Simulation summary

* bare RuAl(110), ordered monolayer of the thiol C11H22S (R-SH → RS* + ½ H2, R = undec-10-enyl), 5.32 molecules per nm², 2 per cell: optB88-vdW on rev-vdW-DF2 geometries (remark: this kind of calculation missed its lab check; r2SCAN+rVV10's magnetism here may be an artefact; such changes were mostly too negative; noisy by about 0.05 eV) work function change upon coating -1.05 eV
* bare Rh(111) surface, ordered monolayer of the phosphonic acid C4H11O3P (R-PO(OH)2 → RPO3* + H2, R = butyl), coverage 4.02 molecules nm⁻², 1 per surface cell: BEEF-vdW on rev-vdW-DF2 geometries (remark: this kind of calculation missed its lab check; such changes were mostly too negative) work function change upon coating -0.81 eV
* bare Re(0001) surface, ordered monolayer of the amine C6H7N (R-NH2 → RNH2*, R = phenyl), coverage 3.81 molecules nm⁻², 2 per surface cell: r²SCAN+rVV10 on rev-vdW-DF2 geometries (remark: this kind of calculation missed its lab check; such changes were mostly too negative; not every molecule is bonded to the surface; a ring has leant over, and binds through its carbons) work function change upon coating -2.19 eV
* unfunctionalized RuO2(110), ordered monolayer of the sulfonic acid C4H10O3S (R-SO3H → RSO3* + H*, R = butyl, H* on a surface anion), coverage 5.1 molecules nm⁻², 2 per surface cell: rev-vdW-DF2 (remark: this kind of calculation missed its lab check; r2SCAN+rVV10's magnetism here may be an artefact; such changes were mostly too negative; not every molecule is bonded to the surface; without spin, though the layer may be magnetic) work function change upon coating 0.34 eV
* bare GaN(10-10), ordered monolayer of the carboxylic acid C13H10O2 (R-COOH → RCOO* + H*, R = biphenyl-4-yl, H* on a surface anion), 2.43 molecules per nm², 2 per cell: rev-vdW-DF2 (remark: this kind of calculation missed its lab check; such changes were mostly too negative) ΔWF upon coating (vacuum-level offset, band bending not included) -1.22 eV
* hydroxylated monoclinic ZrO2(-111) at a bridging-OH density of 4.5 nm⁻², ordered monolayer of the silanetriol C8H20O3Si (O-H* + R-Si(OH)3 → O-Si(OH)2R* + H2O, R = octyl), coverage 2.25 molecules nm⁻², 1 per surface cell: rev-vdW-DF2 (remark: this kind of calculation missed its lab check; such changes were mostly too negative; the silanes aren't cross-linked; protons moved, so the layer isn't quite the equation's product; includes a rearrangement of the surface) ΔWF upon coating (vacuum-level offset, band bending not included) -0.62 eV
* bare Ta(110) surface, ordered monolayer of the amine C8H19N (R-NH2 → RNH2*, R = octyl), coverage 5.21 molecules nm⁻², 2 per surface cell: rev-vdW-DF2 (remark: this kind of calculation missed its lab check; such changes were mostly too negative) work function change upon coating -3.05 eV
* hydroxylated α-Al2O3(0001) slab with 15.3 bridging OH per nm² of surface, ordered monolayer of the silanetriol C11H27NO3Si (O-H* + R-Si(OH)3 → O-Si(OH)2R* + H2O, R = 11-aminoundecyl), coverage 3.41 molecules nm⁻², 2 per surface cell: r²SCAN+rVV10 on rev-vdW-DF2 geometries (remark: this kind of calculation missed its lab check; such changes were mostly too negative; the silanes aren't cross-linked) ΔWF upon coating (vacuum-level offset, band bending not included) 1.05 eV
* unfunctionalized ZrN(100), ordered monolayer of the carboxylic acid C7H6O2 (R-COOH → RCOO* + ½ H2, R = phenyl), coverage 4.77 molecules nm⁻², 2 per surface cell: rev-vdW-DF2 (remark: this kind of calculation missed its lab check; such changes were mostly too negative) work function change upon coating -0.25 eV
* bare Al(111) surface, ordered monolayer of the carboxylic acid C13H26O2 (R-COOH → RCOO* + ½ H2, R = dodecyl), coverage 4.84 molecules nm⁻², 1 per surface cell: optB88-vdW on rev-vdW-DF2 geometries (remark: this kind of calculation missed its lab check; such changes were mostly too negative; noisy by about 0.05 eV; a thicker slab binds a little more weakly) work function change upon coating -1.70 eV
* (001) face of bare monoclinic HfO2, ordered monolayer of the thiol C6H5F9S (R-SH → RS* + H*, R = 1H,1H,2H,2H-perfluorohexyl, H* on a surface anion), coverage 3.79 molecules nm⁻², 1 per surface cell: BEEF-vdW on rev-vdW-DF2 geometries (remark: this kind of calculation missed its lab check; such changes were mostly too negative; the surface may rebuild to a lower form) ΔWF upon coating (vacuum-level offset, band bending not included) 0.43 eV
* hydroxylated rutile SnO2(110), with 4.7 terminal OH and 4.7 bridging OH per nm², ordered monolayer of the aminosilane C14H16F17NSi (O-H* + R-SiMe2(NMe2) → O-SiMe2R* + HNMe2, R = 1H,1H,2H,2H-perfluorodecyl), 3.11 molecules per nm², 2 per cell: rev-vdW-DF2 (remark: this kind of calculation missed its lab check; sensitive to the slab's thickness; such changes were mostly too negative) ΔWF upon coating (vacuum-level offset, band bending not included) 0.92 eV
* bare Ti(0001), ordered monolayer of the phosphonic acid C4H11O3P (R-PO(OH)2 → RPO3H* + ½ H2, R = butyl), 4.49 molecules per nm², 1 per cell: rev-vdW-DF2 (remark: this kind of calculation missed its lab check; r2SCAN+rVV10's magnetism here may be an artefact; such changes were mostly too negative; without spin, though the layer may be magnetic) work function change upon coating -2.22 eV
* bare Pt(111) surface, ordered monolayer of the thiol C11H24OS (R-SH → RS* + ½ H2, R = 11-hydroxyundecyl), coverage 4.28 molecules nm⁻², 2 per surface cell: rev-vdW-DF2 (remark: this kind of calculation missed its lab check; such changes were mostly too negative) work function change upon coating -2.23 eV
* bare Cu(110), ordered monolayer of the amine C18H39N (R-NH2 → RNH2*, R = octadecyl), 3.72 molecules per nm², 1 per cell: rev-vdW-DF2 (remark: this kind of calculation missed its lab check; such changes were mostly too negative; a thicker slab binds a little more weakly) work function change upon coating -2.23 eV
* bare Ir(111) surface, ordered monolayer of the thiol C6HF5S (R-SH → RS* + ½ H2, R = pentafluorophenyl), coverage 3.93 molecules nm⁻², 2 per surface cell: optB88-vdW on rev-vdW-DF2 geometries (remark: this kind of calculation missed its lab check; such changes were mostly too negative; noisy by about 0.05 eV) work function change upon coating -0.26 eV